First-principles data

With PET-OMat-S (machine-learned potential), we obtain for Au6AgBi5In4 in Fmmm (remark: doubtful: the cell and its end members may not have kept one structure) an energy of mixing from Au3Ag3In2 and Au3Bi3In2 in the Pmmm structure of 23.54 meV/atom.